Compound	Symmetry	Case	expt.	Functional	Calculated VBM–CBM gap [eV]
zinc-blende cadmium sulfide	No. 216	-1% biaxial strain in the (110) plane	unstrained CdS (zincblende, F-43m): band gap 2.4 eV (300 K, direct)	WC	1.0
TiPtRu2	No. 123	on the lattice of TiPtNi2	-	HSE06	0.0
zinc gallate	No. 63	on the lattice of ZnAl2O4	-	HISS	5.9
Mo2Ru3Ni	No. 156	+1.5% shear strain between [11-20] and [1-100]	-	HISS	0.0
alpha-tin monosulfide	-	-2.25% uniaxial strain along [010], other dimensions held	unstrained SnS (orthorhombic, Pnma): band gap 1.11 eV (single crystal, 77 K, indirect, optical absorption)	HSE06	1.1
LaScSi	P4/nmm	-	-	HSE06	0.0
HfSSe	No. 62	-	-	DD-RSH-CAM	1.5
ZrAuGe2	No. 123	-	-	HSE06	0.0